Computed values

When a (101̄6)-oriented surface of BAs [P6₃mc, no. 186] is calculated with r²SCAN, the surface energy γ is 1.65 J/m².
When a (022̄1)-oriented surface of LiLa₂Mg₁₆ [R3m, no. 160] is calculated with r²SCAN, the surface energy γ is 0.88 J/m².
When a (010)-oriented surface of NdMnB₄ [Pbam, no. 55] is calculated with r²SCAN, the surface energy γ is 2.37 J/m².
We ran r²SCAN on a (211)-oriented surface of Ba₂PtTiO₆ [Fm3̄m, no. 225] and found that its surface energy γ is 1.23 J/m².
When a (202̄1)-oriented surface of MnCo₃ [P6₃/mmc, no. 194] is calculated with r²SCAN, the surface energy γ is 1.01 J/m².
When a (211)-oriented surface of Cs₂HgCdF₆ [Fm3̄m, no. 225] is calculated with GGA-PBEsol, the surface energy γ is 0.37 J/m².
We ran r²SCAN on the (100) surface of Ca2CrRe2O12 [P21] (no spin) (remark: perhaps lowered by a distortion) and found that its surface energy γ is 0.30 J/m².
When a (001)-oriented surface of Sc₂Al₅Si [P4/mmm, no. 123] is calculated with GGA-PBEsol, the surface energy γ is 1.18 J/m².
We ran r²SCAN on a (001)-oriented surface of MgGaAlO₄ [Imma, no. 74] and found that its surface energy γ is 1.69 J/m².
When the (001) surface of Na3Mg3Sc3TeSe8 [Cm] is calculated with r²SCAN, the surface energy γ is 0.50 J/m².
We ran r²SCAN on a (010)-oriented surface of SnAs₂ [Pnnm, no. 58] and found that its surface energy γ is 0.29 J/m².
When a (110)-oriented surface of ZnBeS₂ [Pna2₁, no. 33] is calculated with r²SCAN, the surface energy γ is 0.55 J/m².
When a (211)-oriented surface of VTcTe [F4̄3m, no. 216] is calculated with r2SCAN+rVV10 (remark: may be polar), the surface energy γ is 1.65 J/m².
We ran r²SCAN on a (0001)-oriented surface of NaNi₆O₁₂ [P3̄1m, no. 162] and found that its surface energy γ is 0.02 J/m².
We ran r2SCAN+rVV10 on the (010) surface of Ba5Pd4Cu4 [Immm] and found that its surface energy γ is 0.42 J/m².
When a (0001)-oriented surface of Mg₃B₂ [R3̄m, no. 166] is calculated with r2SCAN+rVV10, the surface energy γ is 0.89 J/m².
We ran r²SCAN on a (010)-oriented surface of Cs₂NaGaOS₂ [P2₁/c, no. 14] and found that its surface energy γ is 0.26 J/m².
We ran r²SCAN on a (112)-oriented surface of SiBAs [Imm2, no. 44] and found that its surface energy γ is 1.35 J/m².
We ran r2SCAN+rVV10 on a (211)-oriented surface of ZnGa₂SnAs₄ [I4̄2m, no. 121] and found that its surface energy γ is 0.90 J/m².
When a (100)-oriented surface of NiNbVO₆ [C2/m, no. 12] is calculated with r²SCAN, the surface energy γ is 0.72 J/m².
When a (311)-oriented surface of ZrB₁₂ [Fm3̄m, no. 225] is calculated with r²SCAN, the surface energy γ is 2.94 J/m².
We ran r²SCAN on the (001) surface of PbV4O12 [Pbcn] (remark: perhaps lowered by a distortion) and found that its surface energy γ is 0.18 J/m².
We ran r²SCAN on a (101̄2)-oriented surface of TaC [P6₃/mmc, no. 194] and found that its surface energy γ is 3.10 J/m². As measured, TaC (phase not stated) has a mean surface energy of 1.29 J/m² (1373 K).
When the (102) surface of MgTiN2 [I-42d] is calculated with r2SCAN+rVV10, the surface energy γ is 2.17 J/m².